First-principles data

* Ge3C (space group R3m), under 8 GPa pressure: DFT-PBE lattice constant a 3.545 Å, lattice constant c 18.07 Å, density 5.827 g/cm³, mean distance to the nearest neighbour 2.097 Å, shortest distance from C to its first shell of neighbours 1.977 Å, longest distance from C to its first shell of neighbours 2.122 Å